Simulation summary

We ran DFT-r2SCAN on an In atom (with a share of the trapped electrons; neighbours O at 2.13 and 2.42 Å; nearest metal Zn at 3.34 Å; 2.55 Å from the defect) at interstitial H (charge -1; as a hydroxyl; nearest metals Zn at 2.4 Å, In at 2.6 Å, In at 2.6 Å, In at 2.9 Å and Zn at 3.2 Å) in InGaZnO4 (amorphous, low density, 4.75 g/cm³) (remark: a learned potential made the glass; it may ionize in a larger cell; metals trap two of the electrons, and in HSE06 such forms are almost never as stable as charge +1) and found that its gain ΔNs in sphere-integrated s-state occupation, referenced to the same atom in the defect-free system is 0.37.
We ran rev-vdW-DF2 on SiHF2(ads) on NiSi2(111) with Si termination (remark: this method missed its lab check) and found that its energy of formation from HF(g), SiH4(g) and H2(g) is -3.03 eV.
When a P–H defect pair (P_Si–H_i) in beta-silicon nitride (spin state with total moment 0 μB for defect charge 0 and 1 μB for defect charge -1) is calculated with HSE06 + one-dimensional multiphonon theory (remark: it has rearranged away from the named sites; one charge is never the lowest (negative U); other routes probably dominate; such values missed their lab check badly, and real capture can be far faster), the direct NMP hole capture cross section, 300 K, charge state -1 is 1.3e-24 cm², the direct NMP hole capture cross section, 450 K, charge state -1 is 1e-23 cm² and the hole capture coefficient Cp at 300 K by direct multiphonon capture, initial charge state -1 is 1.6e-17 cm³/s.
We ran RPBE//rev-vdW-DF2 on BN adsorbed on Mo(110) (remark: the same calculation in rev-vdW-DF2 missed its lab check) and found that its energy of formation from BH3(g), NH3(g) and H2(g) is -1.76 eV.
When the gas-phase reaction Ti(NEtMe)(OMe)3 → TiH(OMe)3 + MeN=CHMe is calculated with CCSD(T)//PBE0-D3(BJ) (remark: not checked against measurements), the single-step barrier height in enthalpy at 298 K is 175.0 kJ/mol.
We ran optB88-vdW//rev-vdW-DF2 on the reaction Ir(EtCp)(chd)* + O* → Ir(cyclo[C(CHCH3)CHCHCHCH])(chd)* + OH* on Ir(211) (chd: 1,3-cyclohexadiene) (remark: this method puts whole depositions too far uphill) and found that its ΔE of reaction with adsorbates at infinite separation is -0.97 eV.
When OH-terminated Si(111) (one OH per surface Si atom) is calculated with r2SCAN on r2SCAN+rVV10 geometries (remark: an idealized termination), the surface-normal component of the clamped-ion dielectric tensor at the center of a thin slab is 10.9.
We ran transition-state theory on HSE06-D3(BJ)//r2SCAN+rVV10 on the reaction [C6H6N]* + Mo(C6H6)2 → [C6H6N]Mo(C6H6)* + C6H6 at a full inhibitor layer of aniline (bound by aniline + OH* → C6H6N* + H2O; 4.5 per nm²) on amorphous Al2O3 with 7.2×10¹⁴ OH/cm² (surface cell area 1.11 nm², p = 10 Pa) (remark: not checked against measurements; one patch of a glass that a learned potential made; the slab has a lower form; with estimated vibrations) and found that its Ea,des of the gaseous product at 250 °C (Arrhenius) is 0.25 eV and its log10(k_des/s⁻¹) of the gaseous product at 250 °C is 12.7.
We ran r2SCAN+rVV10 on a shorted capacitor of polar (Pca21) ZrO2 (001) between NiO2-ended LaNiO3(001) electrodes (8 cation planes thick, cubic perovskite LaNiO3 strained to fit the film, abrupt single-domain model, polarization counted from cubic fluorite) (remark: not checked against measurements; the electrode is strained by up to 5.7%; an electrode reconstructed; carriers spilled into the film in r2SCAN+rVV10, so barriers and fields reflect a pinned band edge, not the interface) and found that its normal component of the electric field within the film (negative if directed against the polarisation) is -2.2 MV/cm.
When gaseous GaH3(CO) (name: carbonyltrihydridogallium) is calculated with ωB97M-V without VV10//ωB97X-D3(BJ), the dipole moment is 1.82 D.
When a C atom (in C7H12NOZr; bonded to H, 2 C and Zr; one of 5 alike) of the adsorbed product of the step O-Zr(C5H5)(NMe2)2* + H2O → O-Zr(C5H5)(NMe2)(OH)* + HNMe2 (earlier: ZrCp(NMe2)3 binds at O-H and loses NMe2 as HNMe2) on α-cristobalite SiO2(101) with 4.9 single silanols per nm² (coverage 0.61 per nm²) is calculated with r2SCAN ΔSCF on r2SCAN+rVV10 geometries (remark: its lab check passed, but had no case like this; the product may have lower forms), the C 1s core ionization energy (relative to the vacuum level of the surface with no adsorbate, calibrated using one experimental peak) is 290.21 eV.
When Ga-substituted SiGe (F-43m, 0.926% Ga occupancy on the Si site, 2.2×10²⁰ cm⁻³) (chemically ordered alloy, periodic neutral impurities, r2SCAN lattice of the undoped host, spin-orbit coupling neglected) is calculated with DFT-r2SCAN (remark: the same calculation in HSE06 missed its lab check), the hole optical effective mass is 0.291 m_0 and the unscreened plasma energy ħω_p is 1.01 eV.
When the reaction AlMe3 → AlMe2* + Me* (AlMe3 = trimethylaluminium) at a full inhibitor layer of acetic acid (bound by AcOH → C2H3O2* + ½ H2; 7.4 per nm²), less one molecule per cell, on W(110) (clean surface) (surface cell area 1.48 nm², p = 10 Pa) is calculated with transition-state theory on rev-vdW-DF2//r2SCAN+rVV10 (remark: not checked against measurements; from a constrained structure, not a true saddle; the inhibitors move aside, over an unknown barrier; the true top may be higher; with estimated vibrations), the decadic logarithm of the rate coefficient in s⁻¹ for reaction out of the adsorbed state at 250 °C is -1.4.
We ran rev-vdW-DF2//r2SCAN+rVV10 on the reaction Hf* + F* + Hhfac(g) → Hf(hfac)* + HF(g) at a top Hf atom (originally bonded to 6 F) on HfF4(100) (1.52 nm² cell) (remark: not checked against measurements) and found that its reaction energy of the ligand's uptake is -0.48 eV.
We ran ωB97M-V//ωB97X-D3(BJ) on gaseous MeCpH (name: 1-methylcyclopentadiene) and found that its vertical ionization potential is 8.07 eV and its adiabatic IP is 7.84 eV.
We ran rev-vdW-DF2//r2SCAN+rVV10 on the reaction SiH4(g) → SiH3* + H* (dissociative adsorption; SiH3 goes to the C atom and H to the Si atom) at an atom of a step's edge and the lower terrace's nearest (bare C and bare Si) on otherwise H-covered 4H-SiC(0001) with bilayer steps (2.62 nm² cell) (remark: r2SCAN+rVV10 missed its lab check on barriers) and found that its barrier height referenced to the adsorbed state is 0.12 eV, its apparent barrier referenced to separated reactants is -0.11 eV, its activation energy for the back reaction is 3.13 eV and its overall activation energy, largest rise from any state to a later one is 0.12 eV.
We ran ωB97M-V//ωB97X-D3(BJ) on gaseous Mo(allyl) (name: (allyl)molybdenum) and found that its ΔE_elec(sextet − quartet) is 0.32 eV.
We ran scalar-relativistic LDA on an isolated Ca⁰–Bi⁰ atom pair (lowest electronic state found, head-on collision, vs. center-of-mass energy) (remark: not checked against measurements) and found that its distance of closest approach at 300 eV is 0.900 Å, its distance of closest approach at 1000 eV is 0.647 Å and its distance of closest approach at 3000 eV is 0.4555 Å.
We ran HSE06 on r2SCAN+rVV10 geometries on polar orthorhombic (Pca21) HfO2 with uncompensated vacancies on 1.56% of the O sites ((001) film at -2% biaxial strain, Hf32O63 cell, uniform polarization reversal through the tetragonal structure) (remark: not checked against measurements) and found that its ferroelectric switching energy barrier is 77.9 meV per formula unit.
When an isolated slab with 5 metal-atom layers built from bulk P42/nmc HfO2 in the (101) orientation (top and bottom surfaces each with 4 HF added per 45 Å², Miller indices of the 3.6 × 3.6 × 5.2 Å cell) is calculated with r2SCAN+rVV10 (remark: not checked against measurements; it may have no barrier to the lower form; sensitive to the arrangement of H; only metastable), the mean bond length of F bound to 1 cation (at the face with the lower vacuum level) is 2.00 Å, the mean Bader charge of F bound to 1 cation (at the face with the lower vacuum level) is -0.74 e, the mean bond distance from F to its 2 nearest-neighbor cations at the surface where the vacuum level is lower is 2.13 Å, the average QTAIM atomic charge of F coordinated to 2 cations at the surface with the lower vacuum level is -0.77 e, the mean bond distance from F to its 3 nearest-neighbor cations at the surface where the vacuum level is lower is 2.31 Å and the average QTAIM atomic charge of F coordinated to 3 cations at the surface with the lower vacuum level is -0.78 e.
When the aqueous cleavage of the Ge-O bond of Ge(OH)3-OSiH3 (a cluster model of SiGe's oxide) by OH⁻ (3 further explicit waters, etchant at 1 mol/L, associative path) is calculated with B3LYP-D4/C-PCM (remark: this method missed its lab check), the increase in Gibbs energy at 25 °C across the pair of points setting the barrier in ωB97M-V is 23.9 kJ/mol.
When GaN (wurtzite, P6_3mc) (film orientation (0001), biaxial strain ε = 0%) is calculated with DFT-r2SCAN (remark: not checked against measurements), the vL along c at constant D is 8.14 km s⁻¹.
We ran DFT-PBEsol on polar orthorhombic (Pca21) ZrO2 with Y on 6.25% of the cation sites and F on 3.12% of the anion sites (stress-free, one quasi-random Zr30Y2O62F2 cell) (remark: not checked against measurements) and found that its BH is 202 GPa and its Hill-averaged shear modulus is 99 GPa.
When one Xe atom in non-crystalline SiCN hydrogenated to 39 at.% H (cell formula Si36N22C28H54) (energetically preferred site in one glass model, centered 2.11 Å from the nearest atom of the unperturbed network, closest approach Xe–H at 2.76 Å) is calculated with r2SCAN+rVV10 (remark: not checked against measurements; the glass is a bond-switching model), the incorporation energy relative to the isolated gas species (negative if bound) is 0.21 eV and the zero-point energy correction to the solution energy is 0.01 eV.
We ran one-shot HSE06 on r2SCAN+rVV10 orbitals and geometries on a free-standing (-101) slab of monoclinic (P21/c) ZrO2 with 6 cation layers (adsorbate-free) (remark: not checked against measurements; the k-mesh can miss a band edge) and found that its electron affinity (EA) based on the bulk conduction band edge, averaged over the top and bottom surfaces is 2.19 eV.
We ran DFT-r2SCAN on a Si dangling bond (backed by two N and one O) near the interface of SiO2 on Si3N4 (0.7 Å into the amorphous Si3N4 from interface 2) (remark: one site in one model; the same calculation in HSE06 missed its lab check) and found that its thermodynamic transition level ε(0/-1) relative to the valence band maximum of amorphous Si3N4 is 1.71 eV.
We ran LAK on r2SCAN geometries on an O atom (bonded to 3 In and 1 Ga; 2.68 Å from the defect) at interstitial H (charge -1; as H on metal; nearest metals Ga at 1.8 Å, In at 2.0 Å, In at 2.7 Å, In at 3.0 Å and Ga at 3.0 Å) in amorphous InGaZnO_x (In/Ga/Zn molar ratio 2/2/1) (remark: such values missed their lab check; a learned potential made the glass; usually not the lowest form at this charge) and found that its C_Q(¹⁷O) is 3.13 MHz.
We ran a collision-limit estimate on ωB97M-V//PBE0-D3(BJ) on the gas-phase reaction SiMe3Et → SiMe2Et + Me (remark: not checked against measurements) and found that its upper-bound log10 k(p→∞) at 200 °C, with k in s⁻¹ is -24.7, its upper-bound log10 k(p→∞) at 300 °C, with k in s⁻¹ is -17.1 and its upper-bound log10 k(p→∞) at 400 °C, with k in s⁻¹ is -11.8.
We ran HSE06 on r2SCAN geometries on an O atom (bonded to 1 In and 2 Ga; 3.69 Å from the defect) at an O vacancy holding one H (charge -1; as H on metal; the missing O was bonded to 2 In and 1 Ga; nearest metals Ga at 1.5 Å, In at 2.0 Å, In at 2.4 Å, Ga at 3.0 Å and Ga at 3.4 Å) in amorphous indium-gallium oxide (1:2 In:Ga) (remark: such values missed their lab check; a learned potential made the glass; metals trap two of the electrons, and in HSE06 such forms are almost never as stable as charge +1) and found that its C_Q(¹⁷O) is 4.83 MHz.
We ran HSE06 ΔSCF on r2SCAN geometries on a metal with a share of the trapped electrons at an O vacancy holding one H (charge -1; with two electrons trapped on metals) in amorphous InGaZnO_x (In/Ga/Zn molar ratio 2/1/2) (remark: not checked against measurements; a learned potential made the glass; without the cell's charged background, about 0.2 eV higher per unit of positive charge; most sites may ionize in a larger cell; some sites aren't minima in HSE06; some sites include a lasting rearrangement of the glass; most sites are probably less stable than at charge +1) and found that its mean shift in Ga 2p core-electron binding energy (ΔCEBE) across 5 sites where the atom is gallium, measured from that element's average in the defect-free film is -0.54 eV, its lowest shift in Ga 2p core-electron binding energy (ΔCEBE) among 5 gallium sites, measured from the gallium mean in the defect-free film is -0.68 eV and its highest Ga 2p core-level shift among 5 Ga sites, relative to the mean Ga 2p binding energy of the defect-free film is -0.41 eV.
We ran r2SCAN+rVV10 on a 2-atom W cluster on TiN(111), with a full layer of O in the places of the next N, and H on one O in three (lowest-energy structure lying parallel to the surface) (remark: an idealized termination) and found that its closest W···W contact within the cluster is 2.17 Å, its d_min(O_surf) is 2.00 Å, its overall charge state of the cluster from Bader charge analysis is 0.87 e, its Hirshfeld-partitioned net spin moment on the supported cluster is 0.6 μB and its E_adh (vs. isolated cluster at its as-adsorbed geometry, positive if bound) is 2.81 eV.
We ran r2SCAN+rVV10 on HfCp2Cl2 adsorbed on bare θ-TaN(0001), ending in Ta (associative (non-dissociative) adsorption at 1.12 nm⁻²) (remark: partly dissociated, with a bond stretched by over 18%; the surface is metastable, as it has a lower form; at best metastable, as a reacted form is lower in r2SCAN+rVV10) and found that its deformation energy of the substrate is 0.15 eV, its energy cost of distorting the adsorbate from its free geometry to its adsorbed geometry is 5.41 eV, its interaction energy between the distorted adsorbate and distorted surface is -8.88 eV and its ΔEc,nl on adsorption (nonlocal dispersion term) is -0.93 eV.